Computed values

reaction Mo(PhEt)2* → Mo(cyclo[C(CHCH3)CHCHCHCHCH])(PhEt)* + H* on Mo(110) precovered with 9.1 CO per nm², 1.75 nm² cell, PhEt: ethylbenzene / harmonic transition-state theory on RPBE//rev-vdW-DF2 (remark: any barrier to entering the layer is left out; may be too fast, as any rise to the separated fragments isn't counted) / log10 of the reaction probability per collision from the gas (300 °C, if the layer doesn't block it) -28.1
HCHO* → CH2* + O* on Ru(0001) precovered with 5.9 CH3/nm², 1.02 nm² surface supercell / harmonic transition-state theory on optB88-vdW//rev-vdW-DF2 (remark: the same calculation in rev-vdW-DF2 missed its lab check on clean surfaces' barriers; any barrier to entering the layer is left out) / log10 of the reaction probability per collision from the gas (300 °C, if the layer doesn't block it) -0.2
the reaction SiH2I2* → SiH2I* + I* on Si-terminated NbSi2(10-12) precovered with 7.8 CH3 per nm², 1.53 nm² cell / harmonic transition-state theory on rev-vdW-DF2 (remark: this method missed its lab check on clean surfaces' barriers; the saddle has no imaginary mode on a rigid slab; the surface itself rearranges; the layer rearranges into a higher form than its reference, and a lower one may exist; may include a further rebuilding of the surface; any barrier to entering the layer is left out; an earlier saddle may be higher) / log10 of the reaction probability per collision from the gas (300 °C, if the layer doesn't block it) -9.9
reaction IrCp(CO)2* → Ir(CO)2* + (Cp)* on Ir(211) precovered with 5.5 H per nm², 1.82 nm² surface supercell / harmonic transition-state theory on optB88-vdW//rev-vdW-DF2 (remark: the same calculation in rev-vdW-DF2 missed its lab check on clean surfaces' barriers; the saddle is mainly another motion than the bond's breaking; may be too fast, as any rise to the separated fragments isn't counted) / log10 of the reaction probability per collision from the gas (300 °C, if the layer doesn't block it) 0.0
elementary step Rh(acac)(CO)2* → Rh(acac)(CO)* + CO* on the rhodium (111) surface predosed with 11.4 Al per nm², 1.57 nm² cell, acac: acetylacetonate / harmonic transition-state theory on rev-vdW-DF2 (remark: this method missed its lab check on clean surfaces' barriers; the layer has a lower arrangement that the search missed; the surface itself rearranges; the search may have missed a lower arrangement of the layer; may be too fast, as any rise to the separated fragments isn't counted) / log10 of the reaction probability per collision from the gas (300 °C) 0.0
the reaction WOF4* → WF4* + O* on Si-terminated tetragonal WSi2(112) precovered with 3.2 N(CH3)2 per nm², 1.24 nm² cell / harmonic transition-state theory on r2SCAN+rVV10//rev-vdW-DF2 (remark: the same calculation in rev-vdW-DF2 missed its lab check on clean surfaces' barriers; the barrier may be too high, as the path starts above the reactants' lowest state; the surface itself rearranges; a lower path, on which other bonds change too, may exist; any barrier to entering the layer is left out; only an estimate, as no saddle converged; may be too fast, as any rise to the separated fragments isn't counted; further bonds break past the saddle) / log10 of the reaction probability per collision from the gas (300 °C, if the layer doesn't block it) -3.9
surface reaction SiH2Cl2* → SiH2Cl* + Cl* on the (110) face of CsCl-type RuSi with mixed Ru–Si termination and 16.5 preadsorbed Ru per nm², 0.97 nm² surface supercell / harmonic transition-state theory on rev-vdW-DF2 (remark: this method missed its lab check on clean surfaces' barriers; the surface itself rearranges; the program warned about an electronic state; a lower path, on which other bonds change too, may exist; the path may rise further; only an estimate, as no saddle converged) / log10 of the reaction probability per collision from the gas (300 °C) -1.5
SiH2Cl2* → SiH2Cl* + Cl* step on Ni/Si-terminated NiSi(111) carrying 1.9 preadsorbed N,N'-dimethylacetamidinate (Me-amd) ligands per nm², 1.54 nm² cell, Me-amd: N,N'-dimethylacetamidinate / harmonic transition-state theory on rev-vdW-DF2 (remark: this method missed its lab check on clean surfaces' barriers; the search may have missed a lower arrangement of the layer; getting through the layer probably has a higher barrier; an earlier saddle may be higher) / log10 of the reaction probability per collision from the gas (300 °C, if the layer doesn't block it) -0.1
MoBr4(ads) → MoBr3(ads) + Br(ads) on Si-terminated tetragonal MoSi2(112), CH3-precovered at 6.5 nm⁻², 1.24 nm² surface supercell / harmonic transition-state theory on RPBE//rev-vdW-DF2 (remark: the layer has a lower arrangement that the search missed; the surface itself rearranges; the layer rearranges into a higher form than its reference, and a lower one may exist; may include a further rebuilding of the surface; may be too fast, as any rise to the separated fragments isn't counted) / log10 of the reaction probability per collision from the gas (300 °C, if the layer doesn't block it) -41.2
the reaction Co(iPr-dad)2* → Co(CH3CH(CH3)NCHCNCH(CH3)CH3)(iPr-dad)* + H* on Co/Si-terminated CoSi(100) precovered with 0.6 iPr-dad per nm², 1.56 nm² cell, iPr-dad: 1,4-diisopropyl-1,4-diazabutadiene / harmonic transition-state theory on optB88-vdW//rev-vdW-DF2 (remark: the same calculation in rev-vdW-DF2 missed its lab check on clean surfaces' barriers; any barrier to entering the layer is left out; may be too fast, as any rise to the separated fragments isn't counted) / log10 of the reaction probability per collision from the gas (300 °C, if the layer doesn't block it) 0.0
SiH4* → SiH3* + H* on the Si-terminated CoSi2(111) surface with 6.3 CH2CHCH2/nm² preadsorbed, 1.12 nm² surface supercell / harmonic transition-state theory on r2SCAN+rVV10//rev-vdW-DF2 (remark: the same calculation in rev-vdW-DF2 missed its lab check on clean surfaces' barriers; the barrier may be too high, as the path starts above the reactants' lowest state; the surface itself rearranges; the layer rearranges into a higher form than its reference, and a lower one may exist; the search may have missed a lower arrangement of the layer; the barrier may be too low, as DFT didn't follow the whole path) / log10 of the reaction probability per collision from the gas (300 °C, if the layer doesn't block it) -21.4
the reaction Ni(CH2CHCH2)(Cp)* → Ni(CH2CHCH2)* + (Cp)* on Ni-terminated δ-Ni2Si(100) (axes b < a < c) precovered with 2.9 N(CH3)2 per nm², 1.05 nm² cell / harmonic transition-state theory on optB88-vdW//rev-vdW-DF2 (remark: the same calculation in rev-vdW-DF2 missed its lab check on clean surfaces' barriers; the barrier may be too high, as the path starts above the reactants' lowest state; the layer rearranges into a higher form than its reference, and a lower one may exist; may be too fast, as any rise to the separated fragments isn't counted) / log10 of the reaction probability per collision from the gas (300 °C, if the layer doesn't block it) -5.1